{"compound": "F4IrO", "space_group": "I4/m", "method": "DFT-r2SCAN", "E_f [eV atom⁻¹]": -1.4}
{"compound": "titanium tetrafluoride", "space_group": "P2_12_12_1", "method": "r2SCAN+U+rVV10", "E_f [eV atom⁻¹]": -3.6, "observed": "TiF4 (Pnma): formation enthalpy -1649.3 kJ/mol, or -3.4188 eV/atom (298.15 K)"}
{"compound": "Fe6GaGe3Ir2", "space_group": "P-6m2", "method": "DFT-r2SCAN", "E_f [eV atom⁻¹]": 0.0}
{"compound": "CrNiSi", "space_group": "Cmcm", "method": "DFT-r2SCAN", "E_f [eV atom⁻¹]": -0.4}
{"compound": "Co3Ni5Sc2", "space_group": "R-3m", "method": "DFT-r2SCAN", "E_f [eV atom⁻¹]": -0.1}
{"compound": "Ga5NiSiSr2", "space_group": "Pmmn", "method": "DFT-r2SCAN", "E_f [eV atom⁻¹]": -0.5}
{"compound": "iron(II) iodide", "space_group": "C2/m", "method": "r2SCAN+U+rVV10", "E_f [eV atom⁻¹]": -0.4, "observed": "FeI2 (P-3m1): formation enthalpy -113 kJ/mol (298 K)"}
{"compound": "MgRu", "space_group": "I4_122", "method": "DFT-r2SCAN", "E_f [eV atom⁻¹]": 0.0}
{"compound": "Al2HfMn4Nb", "space_group": "P4/mmm", "method": "DFT-r2SCAN", "E_f [eV atom⁻¹]": -0.2}
{"compound": "HfMnP", "space_group": "Pnma", "method": "DFT-r2SCAN", "E_f [eV atom⁻¹]": -1.0}
{"compound": "vanadium sesquioxide", "space_group": "Pbcn", "method": "r2SCAN+U", "E_f [eV atom⁻¹]": -2.5, "observed": "V2O3 (corundum, R-3c): formation enthalpy -1229 kJ/mol, or -2.548 eV/atom"}
{"compound": "HfMg4N4", "space_group": "Pnnm", "method": "DFT-r2SCAN", "E_f [eV atom⁻¹]": -1.2}
{"compound": "IrMgO6Pb2", "space_group": "C2/m", "method": "DFT-r2SCAN", "E_f [eV atom⁻¹]": -1.4}
{"compound": "OSTe", "space_group": "P-1", "method": "r2SCAN+rVV10", "E_f [eV atom⁻¹]": -0.5}
{"compound": "Ca2SSi3", "space_group": "R-3m", "method": "DFT-r2SCAN", "E_f [eV atom⁻¹]": -1.0}
{"compound": "Fe2Rh3Si", "space_group": "P-3m1", "method": "DFT-r2SCAN", "E_f [eV atom⁻¹]": -0.5}
{"compound": "TiAg2", "space_group": "P6/mmm", "method": "optB86b-vdW", "E_f [eV atom⁻¹]": 0.1}
{"compound": "NbS5Y2", "space_group": "P1", "method": "r2SCAN+rVV10", "E_f [eV atom⁻¹]": -1.9}
{"compound": "Ge4Sb2Sn3Te10Zn11", "space_group": "I-4m2", "method": "r2SCAN+rVV10", "E_f [eV atom⁻¹]": -0.3}
{"compound": "B2BeC2", "space_group": "P-3m1", "method": "DFT-r2SCAN", "E_f [eV atom⁻¹]": 0.0}
{"compound": "LaN4ScSr3", "space_group": "P-1", "method": "DFT-r2SCAN", "E_f [eV atom⁻¹]": -1.2}
{"compound": "K3Ni4O17Ta3", "space_group": "P3m1", "method": "DFT-r2SCAN", "E_f [eV atom⁻¹]": -2.0}
{"compound": "LaTh2", "space_group": "P-3m1", "method": "r2SCAN+rVV10", "E_f [eV atom⁻¹]": 0.0}
{"compound": "Ba2Cu2Se3", "space_group": "P1", "method": "DFT-r2SCAN", "E_f [eV atom⁻¹]": -1.3}